DFT results

Crystal, Space group, System, Functional, Remark, Fermi contact term of the ¹¹⁹Sn hyperfine interaction [MHz], Anisotropic part (A∥ − a)/2 of the ¹¹⁹Sn hyperfine interaction [MHz]
cassiterite (stannic oxide), -, "(Zn_Sn–Sb_Sn) defect complex, charge 0, spin 1/2, about Cs symmetry, nucleus: Sn with 6 O at 2.00 to 2.13 Å, 2.13 Å from the atom with the most spin", DD-PBE0 on HSE06 geometries, the isotropic part lacks core polarization, 144, 5.45
monoclinic gallium(III) oxide, -, "(V_Ga–Sn_Ga) defect complex, charge 0, spin 1, on the Ga site with 4 O at a mean 1.84 Å and the Ga site with 4 O at a mean 1.84 Å, about C2h symmetry, nucleus: Sn with 6 O at 2.03 to 2.06 Å, part of the defect, 3.68 Å from the atom with the most spin", PBEsol on HSE06 geometries, the isotropic part lacks core polarization, 14.0, -0.66
monoclinic HfO2, P21/c, "Ca on Hf's site next to Sn on Hf's site, charge -1, spin 1/2, about C1 symmetry, nucleus: Sn with 6 O at 2.00 to 2.13 Å, part of the defect, 2.0 Å from the atom with the most spin", HSE06, this charge is never the stable one; the isotropic part lacks core polarization, 137, 6.22
low quartz (silicon dioxide), -, "(Sn_Si–Ge_Si) defect complex, charge -1, spin 1/2, about C1 symmetry, nucleus: Sn with 4 O at 1.97 to 2.08 Å, part of the defect and with the most spin", PBEsol on HSE06 geometries, "a lower, rearranged state exists; the isotropic part lacks core polarization", -12487, -134